DFT results

Within Stillinger-Weber (force field), orthorhombic Cd2SeTe [Pmm2, No. 25] is found to have an atomic volume of 30.7 Å3/atom.
Within MACE-MPA-0+D3(BJ) (machine-learned potential), rhombohedral CdHgZn5O7 [R3m, No. 160] is found to have a formation energy from the elements of -1.30 eV/atom.
Within DFT-PBEsol, tetragonal RhAl5 [I4/mcm, No. 140] is found to have a resistivity ρ at 300 K of 35.2 μΩ-cm.
Within vdW-DF2, orthorhombic Al2InGaAsSb3 [Amm2, No. 38] is found to have a Voigt–Reuss–Hill shear modulus of 21.64 GPa, an isotropic Young's modulus in the Voigt–Reuss–Hill (VRH) scheme of 54.18 GPa, a Poisson's ratio (Voigt–Reuss–Hill average) of 0.252, an empirically predicted hardness HV of 3.268 GPa, a polycrystalline P-wave velocity of 3.881 km/s and a polycrystalline shear wave velocity of 2.236 km/s.
Within DFT-PBEsol, triclinic Al4TeS5 [P1, No. 1] is found to have a computed E_gap of 1.58 eV.
Within N12, orthorhombic Cs2Ni2CoS4 [Fmmm, No. 69] is found to have a maximum local spin moment of 0.853 μB.
tetragonal LiNaAl2S4 [I-4, No. 82] (cell parameters taken from LiAgAl2S4) was studied in DFT-PBEsol, where its static dielectric constant ε0 equals 6.4.
monoclinic K4H4TeSSe2 [Cm, No. 8] was studied in optPBE-vdW, where its formation energy from the elements equals -0.73 eV/atom.
tetragonal ScAlN2 [I41/amd, No. 141] was studied in DFT-r2SCAN, where its unit cell dimension a equals 4.373 Å, its c equals 8.368 Å, its crystal density equals 4.149 g/cc, its mean distance to the closest neighbouring atom equals 2.034 Å, its d_min(Al–first shell) equals 1.983 Å and its longest Al bond length in the first coordination shell equals 2.189 Å.
Within DFT-HSE06, hexagonal NbZr2 [P6/mmm, No. 191] (cell parameters taken from HfZr2) is found to have a DOS near EF (about ±0.2 eV) of 0.972 states/eV per atom and a Fermi-surface average of vF of 3.977 10⁵ m/s.
Zr2TiAl [Fm-3m] was studied in EAM (force field), where its minimum optical phonon frequency ω_min at the Γ point (imaginary modes negative) equals 146.7 cm⁻¹.
MgCdHg2S4 [Pm] was studied in r²SCAN+D3(BJ)-ATM, where its formation energy from the elements equals -0.77 eV/atom.
Within DFT-r2SCAN, orthorhombic LiZn2GaAl [F222, No. 22] is found to have a DOS near EF (about ±0.4 eV) of 0.365 states/eV per atom and a largest normal-mode wavenumber at the simulation cell's Brillouin-zone center of 310.2 cm⁻¹.
tetragonal MgInAlTe4 [I-4, No. 82] (under uniaxial strain of +1% in the [100] direction) was studied in DFT-PBEsol, where its energy relative to the unstrained structure equals 0.246 meV/atom and its uniaxial stress σ (positive in tension) equals 0.242 GPa.
trigonal VTa2 [P-3m1, No. 164] was studied in LDA+SOC, where its DOS near EF (about ±0.2 eV) equals 1.548 states/eV per atom and its Fermi-surface average of vF equals 2.939 10⁵ m/s.
Within Stillinger-Weber (force field), monoclinic Hg4S3Te [Cm, No. 8] is found to have a bulk modulus of 60 GPa.
AuAgCu2 [I4/mmm] was studied in r²SCAN+D3(BJ), where its formation energy from the elements equals 0.01 eV/atom.
Within PET-OMat-S (machine-learned potential), orthorhombic NbSi2C3 [Imm2, No. 44] (remark: without LO-TO splitting) is found to have an ω_max(Γ) of 754 cm⁻¹.
Within DFT-HSE06, Zn2SiS4 [Fd-3m] is found to have a computed E_gap of 1.79 eV.
Within DFT-HSE06, tetragonal Fe2CoMn2Ni [P4mm, No. 99] (cell parameters taken from Fe2CoPt2Ni) is found to have a computed E_gap of 0.00 eV.
Within HISS+SOC, monoclinic Cd5ZnSeS3Te2 [Cm, No. 8] (-1% isotropic strain within the (010) plane) is found to have an atomic volume of 27.4 Å3/atom.
rhombohedral CdZnSeTe [R3m, No. 160] (cell parameters taken from HgZnSeTe) was studied in DFT-PBEsol (remark: without LO-TO splitting), where its ω_max(Γ) equals 181 cm⁻¹.
RbBaBO3 [C2/m] was studied in OFR2 (remark: doubtful), where its harmonic average of the effective mass of holes over crystal directions equals 3.779 m0.
tetragonal Hg2Mg2Se3Te [P-4m2, No. 115] was studied in DFT-r2SCAN, where its computed min. direct gap equals 0.601 eV.